Computed values

formula, space group, system, theory, remark, net magnetic moment μ [μB per atom]
Cs3RhO4, #139, -, r2SCAN, -, 0.25
BaScIrO6, #149, -, PBEsol+SOC, -, 0.09
LaMoO4, #88, -, HSE06, -, 0.17
FeAg2ZnO4, #10, uud state, AM05, -, 0.08
Fe2CoNiB4, #8, -, PBEsol, doubtful: it relaxed to a cell whose proportions differ from the given one's by over 8%, 0.16
URuGa5, #123, +1.2% [110]/[001] shear strain, HSE06, not the ground state, 0.26
Co9B2Ge4, #121, +4.5% uniaxial deformation along [001], BEEF-vdW, -, 0.37
NiGeF4, #31, -, LDA, -, 0.33
CaFeIrGe2, #119, -, HSE06, -, 0.64
Pt3Ni3Cd2, #47, -, r2SCAN, -, 0.31
LaCo12, #139, -, r2SCAN, -, 1.59
IrMn3Ag2, Pm, "-3% biaxial strain in the (001) plane, other dimensions held", r2SCAN, -, 0.63